Calculated properties

| crystal | symmetry | method | remark | energy of mixing from LaSc2In3 and LaSc2Ga3 in the P4/mmm structure [meV/atom] |
|---|---|---|---|---|
| LaSc2In2Ga | I4/mmm | LDA | doubtful: it includes the strain energy of another functional's geometry | 22.28 |